1. third intermediate in breaking the Si-O bond of the SiO$_2$ model cluster Si(OSiH$_3$)F$_2$-OSiH$_3$ with water, in water, 4 further explicit waters, in pure water, associative path; at this point: adduct: B3LYP-D4/C-PCM Si-O distance (bond to the leaving group) 1.922 Å
2. the second transition state in the aqueous cleavage of the Si-O bond of Si(CH3)2-O in the ring Si(CH3)2O(SiH2O) (a cluster model of a low-k organosilicate) by water, 3 further explicit waters, in pure water, associative path; at this point: Si-O breaks: B3LYP-D4/C-PCM Si-O distance (bond to the leaving group) 2.380 Å, magnitude of the imaginary frequency 174 cm-1
3. second transition state in the aqueous cleavage of the Si-O bond of SiF-O at a corner of the prism Si6O9, on the edge between its two triangles, whose other corners bear H (a cluster model of SiO2) by water, 3 further explicit waters, in pure water, associative path; at this point: H transfer: B3LYP-D4/C-PCM Si-O distance (bond to the leaving group) 1.655 Å, magnitude of the imaginary frequency 74 cm-1
4. the product complex of the gas-phase silylation Ti(CH3CH(CH3)O)4 + Si2H6 → Ti(CH3CH(CH3)O)3(SiH3) + SiH3OCH(CH3)2, singlet: ωB97X-D3(BJ) Si-O distance (bond that the reaction forms) 1.73 Å, Si-O Mayer bond order (bond that the reaction forms) 0.80
5. intermediate in the aqueous cleavage of the Si-O bond of SiF-O at a corner of the cube Si8O12, whose other corners bear H (a cluster model of SiO2) by water (helped by H3PO4), 3 further explicit waters, etchant at 1 mol/L, associative path; at this point: adduct: B3LYP-D4/C-PCM Si-O distance (bond to the leaving group) 1.786 Å
6. second transition state in the aqueous cleavage of the Si-O bond of SiF3-OZr(OH)3 (a cluster model of a silicate of Zr) by H3PO4, 3 further explicit waters, etchant at 1 mol/L, associative path; at this point: 2 H transfers: B3LYP-D4/C-PCM Si-O distance (bond to the leaving group) 1.669 Å, magnitude of the imaginary frequency 706 cm-1
7. second intermediate in the aqueous cleavage of the Si-O bond of Si(OSiH3)3-OSiH3 (a cluster model of SiO2) by two HF, 3 further explicit waters, etchant at 1 mol/L, its parts already together, associative path; at this point: adduct: B3LYP-D4/C-PCM Si-O distance (bond to the leaving group) 1.644 Å, Si-F distance (new bond) 1.713 Å, angle between the new bond and the bond to the leaving group 94 degrees
8. third transition state in the aqueous cleavage of the Si-O bond of Si(OSiH3)2(CH3)-OSiH3 (a cluster model of a low-k organosilicate) by water (helped by F⁻), 3 further explicit waters, etchant at 1 mol/L, associative path; at this point: Si-O breaks and H transfer: B3LYP-D4/C-PCM Si-O distance (bond to the leaving group) 2.057 Å, magnitude of the imaginary frequency 102 cm-1